{"formula": "orthorhombic InAl₅P₂As₄", "sg": "Pmm2, No. 25", "xc": "DFT-PBEsol", "hole mass (harmonic mean over directions) [m_e]": 0.247}